LDA (VWN) run on orthorhombic Ta2TiMo9 (space group Immm, no. 71) (remark: doubtful: it includes the strain energy of another functional's geometry) finished: mixing enthalpy with respect to Fm-3m TaMo3 and Fm-3m TiMo3 = -3.106 meV/atom